First-principles data

| Compound | System | Method | Remark | Order of magnitude (log10) of the per-second rate at which the proton moves to another O by its lowest-barrier hop at 100 °C, charge state +1 | Order of magnitude (log10) of the per-second rate at which the proton moves to another O by its lowest-barrier hop at 250 °C, charge state +1 | Order of magnitude (log10) of the per-second rate at which the proton moves to another O by its lowest-barrier hop at 400 °C, charge state +1 |
|---|---|---|---|---|---|---|
| hydrogen interstitial (H_i) in amorphous In-Si oxide with In:Si = 14:1 | mean of the values at the individual sites | DD-PBE0 + transition-state theory with r2SCAN prefactors | a learned potential made the glass; not checked against measurements | 5.8 | 7.8 | 9.0 |